First-principles data

crystal	system	theory	remark	lower limit of log10 of the uptake rate on Cu(111) over that on SiOCH (150 °C)	upper limit of log10 of the uptake rate on Cu(111) over that on SiOCH (150 °C)
adsorbate-free Cu(111) against model SiOCH (methylated a-SiO2, 2.8 Si-bound CH3 and 1.4 OH per square nanometre)	initial uptake of bis(ethylcyclopentadienyl)ruthenium after the inhibitor pyrrole (100 Pa; a layer with a one-molecule gap in each cell wherever it stays), precursor pressure of 10 Pa	transition-state theory on r2SCAN+rVV10 (no better than guessing on published processes)	this method missed its lab check on sticking probabilities; first steps on ideal surfaces, not a film's selectivity; one patch of a glass that a learned potential made; the limits are for a further step that takes 1 s or no time; the slab may have a lower form; this approach missed its lab check on selectivity; uptake on Cu(111) is rough; uptake on SiOCH may be too high	9.0	12.9